Simulation summary

compound	system	functional	remark	log10 of the net rate per site in s⁻¹, ignoring competing reactions (150 °C)	log10 of the net rate per site in s⁻¹, ignoring competing reactions (250 °C)	log10 of the net rate per site in s⁻¹, ignoring competing reactions (350 °C)	log10 of the net rate per site in s⁻¹, ignoring competing reactions (450 °C)
model SiOCH: methylated a-SiO2, 2.8 Si-CH3 nm⁻², 1.4 OH nm⁻²	reaction O-H* + IiPr → O* and (IiPr·H)* (IiPr = 1,3-diisopropylimidazol-2-ylidene), at a gas pressure of 10 Pa, in a 1.45 nm² simulation cell	transition-state theory on r2SCAN+rVV10	this method missed its lab check on sticking probabilities; no saddle was found; one patch of a glass that a learned potential made; the product can fall back, so it assumes a further step that takes 1 s; the slab may have a lower form	2.3	-1.0	-3.3	-4.9